r²SCAN and r²SCAN+rVV10 run on Au3NbTe2Se2 (Cmm2) finished: electronic permittivity = 9.12, ionic permittivity = 0.70, refractive index = 3.02, birefringence = 0.089, reflectance below the gap = 0.253, electronic polarisability = 39.6 Å³ per formula unit
HSE06 run on aluminum monotelluride (P63/mmc) finished: electronic permittivity = 6.99, refractive index = 2.64, birefringence = 0.364, reflectance below the gap = 0.203, electronic polarisability = 9.97 Å³ per formula unit
HSE06 run on BaCa2Ti2O7 (I4/mmm) finished: electronic permittivity = 4.56, refractive index = 2.14, birefringence = 0.010, reflectance below the gap = 0.131, electronic polarisability = 19.6 Å³ per formula unit
r²SCAN+U and HSE06 run on MgGaVO4 (Imma) (remark: has imaginary modes) finished: electronic permittivity = 3.82, refractive index = 1.96, birefringence = 0.065, reflectance below the gap = 0.105, electronic polarisability = 8.34 Å³ per formula unit, highest polar longitudinal frequency = 781 cm-1
HSE06 run on YAgHfS4 (Imma) finished: electronic permittivity = 6.23, refractive index = 2.50, birefringence = 0.087, reflectance below the gap = 0.183, electronic polarisability = 24.9 Å³ per formula unit
HSE06 run on AgPdF4 (P21/c) finished: electronic permittivity = 4.43, refractive index = 2.10, birefringence = 0.277, reflectance below the gap = 0.127, electronic polarisability = 10.3 Å³ per formula unit
HSE06 run on CaLaF5 (C2/c) finished: electronic permittivity = 2.36, refractive index = 1.54, birefringence = 0.035, reflectance below the gap = 0.045, electronic polarisability = 7.37 Å³ per formula unit
HSE06 run on Sr4CaTe5 (I4/mmm) finished: electronic permittivity = 5.40, refractive index = 2.32, birefringence = 0.001, reflectance below the gap = 0.159, electronic polarisability = 51.2 Å³ per formula unit
HSE06 run on BiMg2InO6 (R3) finished: electronic permittivity = 4.21, refractive index = 2.05, birefringence = 0.021, reflectance below the gap = 0.119, electronic polarisability = 14.5 Å³ per formula unit
HSE06 run on rhombohedral iron(III) fluoride finished: electronic permittivity = 2.59, refractive index = 1.61, birefringence = 0.021, reflectance below the gap = 0.054, electronic polarisability = 4.23 Å³ per formula unit; vs experimental value: refractive index 1.54 (rhombohedral, single crystal, at 525 nm)
r²SCAN+U and HSE06 run on ZnFeVO4 (C2/m) finished: electronic permittivity = 4.89, ionic permittivity = 9.28, refractive index = 2.21, birefringence = 0.052, reflectance below the gap = 0.142, electronic polarisability = 10.1 Å³ per formula unit
r²SCAN and r²SCAN+rVV10 run on SnGeS3 (P21/c) finished: electronic permittivity = 7.18, ionic permittivity = 20.1, refractive index = 2.68, birefringence = 0.228, reflectance below the gap = 0.208, electronic polarisability = 19.7 Å³ per formula unit
HSE06 run on BaPdF5 (C2/c) finished: electronic permittivity = 3.36, refractive index = 1.83, birefringence = 0.535, reflectance below the gap = 0.087, electronic polarisability = 10.8 Å³ per formula unit
HSE06 run on yttrium disulfide (C2/m) finished: electronic permittivity = 5.84, refractive index = 2.42, birefringence = 0.340, reflectance below the gap = 0.172, electronic polarisability = 10.2 Å³ per formula unit
r²SCAN+U and HSE06 run on K2Fe2O(AsO4)2 (Pnma) finished: electronic permittivity = 3.13, ionic permittivity = 7.58, refractive index = 1.77, birefringence = 0.150, reflectance below the gap = 0.077, electronic polarisability = 21.9 Å³ per formula unit
HSE06 run on Sr2Bi2O5 (P21/m) finished: electronic permittivity = 3.94, refractive index = 1.98, birefringence = 0.155, reflectance below the gap = 0.109, electronic polarisability = 20.2 Å³ per formula unit
r²SCAN and HSE06 run on RuSiP3O11 (R-3c) finished: electronic permittivity = 2.86, ionic permittivity = 2.51, refractive index = 1.69, birefringence = 0.000, reflectance below the gap = 0.066, electronic polarisability = 17.8 Å³ per formula unit
HSE06 run on Zn2(PO4)F (C2/c) finished: electronic permittivity = 2.84, refractive index = 1.68, birefringence = 0.021, reflectance below the gap = 0.065, electronic polarisability = 7.95 Å³ per formula unit
HSE06 run on beta-molybdenum trioxide (P21/c) finished: electronic permittivity = 4.87, refractive index = 2.21, birefringence = 0.431, reflectance below the gap = 0.142, electronic polarisability = 7.32 Å³ per formula unit; vs experimental value: MoO3 (Pnma): electronic permittivity 5.31, refractive index 2.3
HSE06 run on LiGaAs2O7 (C2) finished: electronic permittivity = 3.12, refractive index = 1.77, birefringence = 0.017, reflectance below the gap = 0.077, electronic polarisability = 12.3 Å³ per formula unit
HSE06 run on C8H10K4O13 (C2) finished: electronic permittivity = 2.30, refractive index = 1.52, birefringence = 0.043, reflectance below the gap = 0.042, electronic polarisability = 27.2 Å³ per formula unit
r²SCAN run on Ca4OCl6 (P63mc) finished: electronic permittivity = 3.09, ionic permittivity = 6.66, refractive index = 1.76, birefringence = 0.010, reflectance below the gap = 0.076, electronic polarisability = 23.8 Å³ per formula unit
r²SCAN run on Sr2ScGaS5 (Cmc21) finished: electronic permittivity = 5.37, ionic permittivity = 8.13, refractive index = 2.32, birefringence = 0.109, reflectance below the gap = 0.158, electronic polarisability = 29.2 Å³ per formula unit
r²SCAN+U and HSE06 run on Mg6CoO8 (Fm-3m) finished: electronic permittivity = 3.50, ionic permittivity = 5.02, refractive index = 1.87, birefringence = 0.000, reflectance below the gap = 0.092, electronic polarisability = 15.7 Å³ per formula unit
r²SCAN and r²SCAN+rVV10 run on Ca2ZnBiAs (P21/m) finished: electronic permittivity = 11.5, ionic permittivity = 7.33, refractive index = 3.39, birefringence = 0.825, reflectance below the gap = 0.296, electronic polarisability = 26.0 Å³ per formula unit
HSE06 run on Sr2AgGaF8 (C2/m) finished: electronic permittivity = 2.18, refractive index = 1.48, birefringence = 0.036, reflectance below the gap = 0.037, electronic polarisability = 12.5 Å³ per formula unit
HSE06 run on Cs3SbO4 (Pnma) finished: electronic permittivity = 2.77, refractive index = 1.66, birefringence = 0.005, reflectance below the gap = 0.062, electronic polarisability = 17.6 Å³ per formula unit
PBEsol+U run on β-copper(II) orthovanadate finished: electronic permittivity = 5.58, ionic permittivity = 5.62, refractive index = 2.36, birefringence = 0.300, reflectance below the gap = 0.164, electronic polarisability = 21.5 Å³ per formula unit
HSE06 run on BaSb (P-6m2) finished: electronic permittivity = 9.72, refractive index = 3.12, birefringence = 1.536, reflectance below the gap = 0.265, electronic polarisability = 15.2 Å³ per formula unit
r²SCAN run on NaClO4 (Pnma) (remark: has imaginary modes) finished: electronic permittivity = 2.20, refractive index = 1.48, birefringence = 0.021, reflectance below the gap = 0.038, electronic polarisability = 5.21 Å³ per formula unit, highest polar longitudinal frequency = 1224 cm-1; vs experimental value: NaClO4 (Cmcm): refractive index 1.4617 (at 589 nm, anisotropic crystal), size of the birefringence 0.012
r²SCAN run on CaMgS2 (R-3m) finished: electronic permittivity = 4.80, ionic permittivity = 7.89, refractive index = 2.19, birefringence = 0.008, reflectance below the gap = 0.139, electronic polarisability = 10.8 Å³ per formula unit
HSE06 run on LiMgVO4 (Cmcm) finished: electronic permittivity = 3.31, refractive index = 1.82, birefringence = 0.025, reflectance below the gap = 0.084, electronic polarisability = 7.78 Å³ per formula unit